First-principles data

We ran LAK on r2SCAN geometries on an O atom (neighbours Zn at 2.02 Å (which has 3 O), In at 2.14 Å (5 O), In at 2.26 Å (5 O), In at 2.30 Å (6 O); 2.39 Å from the defect) at an O vacancy holding one H (charge +1; as H on metal; the missing O was bonded to 1 In and 2 Zn; nearest metals Zn at 1.5 Å, Zn at 1.6 Å, In at 2.5 Å, Ga at 2.9 Å and Zn at 3.4 Å) in a-InGaZnO4 at a low density of 5.53 g/cm³ (remark: such values missed their lab check; a learned potential made the glass; the sign means little, as η is near 1) and found that its ¹⁷O NMR quadrupolar coupling parameter C_Q is 1.78 MHz and its quadrupole asymmetry parameter η is 0.82.
We ran ωB97M-V//r2SCAN+rVV10 on the reaction O-[C2H6ClSi]* + Hf(NMe2)4 → O-Hf(NMe2)3* + [C2H6ClSi]NMe2 (Hf(NMe2)4 = tetrakis(dimethylamido)hafnium) at a full inhibitor layer of dichlorodimethylsilane (bound by SiMe2Cl2 + H* → SiC2H6Cl* + HCl; 2.8 per nm²), less one molecule per cell, on amorphous SiO2 surface with an OH density of 4.1 nm⁻² (1.45 nm² supercell) (remark: not checked against measurements; one patch of a glass that a learned potential made; the slab has a lower form) and found that its reaction energy to the adsorbed products, relative to the separated reactants is -0.91 eV and its ΔE, separated reactants → separated products is -0.80 eV.